Computed values

TaVO5 (Pm) by GW (G0W0@PBE) → computed band gap 2.06 eV
tetragonal SnHfSi₂O₈ (I4̄m2) by HSE06@PBE → computed band gap 4.40 eV
monoclinic TiTaSi₂ (P2₁/m) by DFT-PBEsol → volume 14.8 Å³/atom
tetragonal Al₃Cu₂Ni (P4/mmm) by PET-OMat-S (machine-learned potential) → bulk modulus 132 GPa